Simulation summary

Crystal  System  Method  Bond length from Ga to the phenolic O of the ligand [Å]
Ga(C6H4O2)3³⁻ ion in water solution  octahedral, singlet, ligand bound by 6 phenolic O; ligand, in any protonation state: catecholate  B3LYP-D4/C-PCM with no outer waters  2.005